Calculated properties

When Nb3Ge (niobium germanide) (Pm-3m, No. 221) is calculated with mBEEF, the E_form is -0.25 eV atom⁻¹.
We ran LDA on Ga3AlN2P2 (Cm) (remark: doubtful: it includes the strain energy of another functional's geometry) and found that its E_form is -0.53 eV atom⁻¹.
We ran AM05 on MgMn2Au2Sn intermetallic (Imm2, No. 44) (remark: not the ground state; doubtful: it includes the strain energy of another functional's geometry) and found that its E_form is 0.07 eV atom⁻¹.
We ran r2SCAN on Y2Co2Te (yttrium cobalt telluride) (P-6m2, No. 187) (remark: doubtful) and found that its E_form is -0.76 eV atom⁻¹.
When Ca4TeSIBr (P2/m, No. 10) is calculated with PBEsol, the E_form is -1.61 eV atom⁻¹.
When CaSnO2S (P4mm) is calculated with SevenNet-l3i5 (machine-learned potential), the E_form is -1.84 eV atom⁻¹.
When FrLi3S2 (francium lithium sulfide) (P-3m1, No. 164) is calculated with PET-MAD-S 1.6 (machine-learned potential), the E_form is -1.13 eV atom⁻¹.
When NaAgTe (Cmme) is calculated with PBEsol, the E_form is -0.37 eV atom⁻¹.
When BiSbSeTe2 (R-3m) is calculated with HSE06 (remark: doubtful: it includes the strain energy of another functional's geometry), the E_form is -0.24 eV atom⁻¹.
When YCuAg3Zn2 intermetallic (Fmm2, No. 42) is calculated with r²SCAN+rVV10, the E_form is -0.18 eV atom⁻¹.
When YCuSn (P63mc) is calculated with PET-OMAD-S (machine-learned potential), the E_form is -0.67 eV atom⁻¹.
We ran SCAN on Ba2Ca2P2O (I4/mmm, No. 139) and found that its E_form is -1.91 eV atom⁻¹.